AuCr2GaO4 (C2/m), -1% biaxial strain in the (001) plane by PBEsol (remark: not the ground state) => density of electronic states g(E) within roughly 0.2 eV on either side of the Fermi level 0.204 states/eV per atom, spin polarization around the Fermi energy 17.78 %, maximum local spin moment 2.265 μB, E_strained − E_unstrained 2.040 meV per atom, average in-plane stress (tensile positive) -3.011 GPa
hexagonal hafnium diboride, at 12 gigapascals by MS2 => density of electronic states g(E) within roughly 0.2 eV on either side of the Fermi level 0.093 states/eV per atom
MoSnSe4 (P2/m), lattice fixed to that of SnMoS4 by r2SCAN+rVV10 => density of electronic states g(E) within roughly 0.2 eV on either side of the Fermi level 0.521 states/eV per atom
VZrS4 (P-6m2), biaxial ε∥ = +0.5%, (0001) plane by PBE+D3(BJ) => density of electronic states g(E) within roughly 0.2 eV on either side of the Fermi level 0.340 states/eV per atom, spin polarization around the Fermi energy -52.03 %, maximum local spin moment 0.731 μB, E_strained − E_unstrained 0.585 meV per atom, average in-plane stress (tensile positive) 0.969 GPa
Sn2SSeTe2 (P3m1), lattice fixed to that of Pt2SSeTe2 by optB88-vdW => density of electronic states g(E) within roughly 0.2 eV on either side of the Fermi level 0.450 states/eV per atom
In2CaSi2 (P4mm), biaxial ε∥ = +1%, (001) plane by PBEsol (remark: doubtful) => density of electronic states g(E) within roughly 0.2 eV on either side of the Fermi level 0.166 states/eV per atom
AlInB2Sb4 (Cm), -3% equibiaxial strain in (001), other strain components zero by TPSS => density of electronic states g(E) within roughly 0.2 eV on either side of the Fermi level 0.142 states/eV per atom
CoPdF4 (Cmmm), +1% biaxial strain in the (001) plane by PBE => density of electronic states g(E) within roughly 0.2 eV on either side of the Fermi level 1.175 states/eV per atom, spin polarization around the Fermi energy -56.40 %, maximum local spin moment 2.588 μB, E_strained − E_unstrained 0.538 meV per atom, average in-plane stress (tensile positive) 1.004 GPa
SnPdCuAg (Pm), biaxial ε∥ = +2.4%, (100) plane by r2SCAN => density of electronic states g(E) within roughly 0.2 eV on either side of the Fermi level 0.347 states/eV per atom, E_strained − E_unstrained 7.037 meV per atom, average in-plane stress (tensile positive) 2.809 GPa
SrZn2Ge2 (I4/mmm), at 1 GPa by LDA => density of electronic states g(E) within roughly 0.2 eV on either side of the Fermi level 0.232 states/eV per atom
RhNaO2 (R-3m) by r2SCAN (remark: doubtful) => density of electronic states g(E) within roughly 0.2 eV on either side of the Fermi level 0.110 states/eV per atom
L12 Ag3Mg, biaxial ε∥ = +1%, (001) plane by TPSS => density of electronic states g(E) within roughly 0.2 eV on either side of the Fermi level 0.289 states/eV per atom, average electron speed at the Fermi level 12.45 10⁵ m/s, E_strained − E_unstrained 1.278 meV per atom, average in-plane stress (tensile positive) 0.996 GPa
In3NPAs (P3m1), uniaxial strain ∥ [0001]: -1.5% by PBE => density of electronic states g(E) within roughly 0.2 eV on either side of the Fermi level 0.121 states/eV per atom, E_strained − E_unstrained 1.917 meV per atom, uniaxial tensile stress (negative in compression) -1.580 GPa
NiTiGeSi (Pm), uniaxial strain ∥ [100]: +1% by PBE => density of electronic states g(E) within roughly 0.2 eV on either side of the Fermi level 0.619 states/eV per atom, E_strained − E_unstrained 0.691 meV per atom, uniaxial tensile stress (negative in compression) 1.568 GPa
CoCu (P-6m2), +1.5% biaxial strain in the (10-10) plane by PBE => density of electronic states g(E) within roughly 0.2 eV on either side of the Fermi level 0.873 states/eV per atom, average electron speed at the Fermi level 3.544 10⁵ m/s, spin polarization around the Fermi energy -62.86 %, maximum local spin moment 1.712 μB
PbSi2CGe2 (P3m1), lattice fixed to that of SnSi2CGe2 by PBE => density of electronic states g(E) within roughly 0.2 eV on either side of the Fermi level 0.282 states/eV per atom
Ti3HfCN3 (Amm2), +2.25% biaxial strain in the (100) plane, other dimensions held by LDA => density of electronic states g(E) within roughly 0.2 eV on either side of the Fermi level 0.392 states/eV per atom
In4BP3As2 (R3m) by PBEsol => density of electronic states g(E) within roughly 0.2 eV on either side of the Fermi level 0.052 states/eV per atom
PbCdTi2 (Pmmm) by PBEsol => density of electronic states g(E) within roughly 0.2 eV on either side of the Fermi level 0.822 states/eV per atom, average electron speed at the Fermi level 3.126 10⁵ m/s
PtNi3GeSi3 (Pm), -1% biaxial strain in the (001) plane by PBEsol => density of electronic states g(E) within roughly 0.2 eV on either side of the Fermi level 0.311 states/eV per atom, E_strained − E_unstrained 2.494 meV per atom, average in-plane stress (tensile positive) -3.054 GPa
ordered W0.5Mo0.5 (Cmmm), -3% equibiaxial strain in (100), other strain components zero by LDA (VWN) => density of electronic states g(E) within roughly 0.2 eV on either side of the Fermi level 0.530 states/eV per atom
CuCrAs (P-62m) by AM05 (remark: not the ground state) => density of electronic states g(E) within roughly 0.2 eV on either side of the Fermi level 0.501 states/eV per atom, spin polarization around the Fermi energy 34.70 %, maximum local spin moment 3.503 μB
NbP (Fm-3m) by LDA => density of electronic states g(E) within roughly 0.2 eV on either side of the Fermi level 0.695 states/eV per atom
CuMg2O2Cl2 (I4/mmm) by TPSS => density of electronic states g(E) within roughly 0.2 eV on either side of the Fermi level 0.125 states/eV per atom
ordered Cd0.8Zn0.2O (R-3m) by PBE (remark: doubtful) => density of electronic states g(E) within roughly 0.2 eV on either side of the Fermi level 0.028 states/eV per atom
hcp Sc (P63/mmc), at 4.5 GPa by revPBE => density of electronic states g(E) within roughly 0.2 eV on either side of the Fermi level 1.912 states/eV per atom, average electron speed at the Fermi level 2.429 10⁵ m/s
B2NP (P3m1) by PBE+D3(BJ) => density of electronic states g(E) within roughly 0.2 eV on either side of the Fermi level 0.145 states/eV per atom
ordered In0.75Ga0.25Sb (R3m) by r2SCAN+D4 => density of electronic states g(E) within roughly 0.2 eV on either side of the Fermi level 0.028 states/eV per atom
hcp tungsten by LDA+SOC => density of electronic states g(E) within roughly 0.2 eV on either side of the Fermi level 0.967 states/eV per atom
SnCu2GeO6 (R3) by PBE => density of electronic states g(E) within roughly 0.2 eV on either side of the Fermi level 0.600 states/eV per atom, spin polarization around the Fermi energy -99.90 %, maximum local spin moment 0.645 μB
WVSi2 (Pmmm) by SCAN => density of electronic states g(E) within roughly 0.2 eV on either side of the Fermi level 0.627 states/eV per atom, average electron speed at the Fermi level 5.340 10⁵ m/s
Ag (elemental silver), uniaxial strain ∥ [001]: -1% by revPBE+D3(BJ) => density of electronic states g(E) within roughly 0.2 eV on either side of the Fermi level 0.258 states/eV per atom, average electron speed at the Fermi level 14.50 10⁵ m/s, E_strained − E_unstrained 0.112 meV per atom, uniaxial tensile stress (negative in compression) -0.434 GPa